First-principles data

Task: estimate the optB88-vdW//rev-vdW-DF2 result for SiClI₂ adsorbed on Si-terminated PtSi(011) (axes b < a < c) (remark: the same calculation in rev-vdW-DF2 missed its lab check; a bond is so stretched that an adsorbate may be little more than its pieces).
Answer: formation energy w.r.t. HCl(g) + SiH₄(g) + HI(g) + H₂(g) -3.82 eV